DFT results

Calculations on tetragonal (P4mm) PbTiO3(001) sandwiched between short-circuited Pd(001) electrodes (16 cation planes thick, ending in TiO2 below and PbO above, fcc Pd strained to fit the film, abrupt single-domain model, at the top electrode) with TASK on r2SCAN+rVV10 geometries (remark: the same calculation in r2SCAN+rVV10 missed its lab check; carriers spilled into the film in r2SCAN+rVV10, so barriers and fields reflect a pinned band edge, not the interface; includes any change in the interface's bonding) yield a change in the interfacial barrier EC − EF on ferroelectric switching (P away from minus toward the electrode) of 0.90 eV.

Calculations on an orthorhombic (Pca2_1) Hf0.5Zr0.5O2(001) ferroelectric capacitor with W(110) electrodes at zero bias (t = 8 cation layers, ordered alloy, εxx = εyy = -1%, bcc W strained to film, monodomain, abrupt interfaces, P = 0 for cubic fluorite) with LDA on r2SCAN+rVV10 geometries (remark: the same calculation in r2SCAN+rVV10 missed its lab check; includes any change in the interface's bonding) yield a change in the interfacial barrier EC − EF on ferroelectric switching (P away from minus toward the electrode) of -0.18 eV.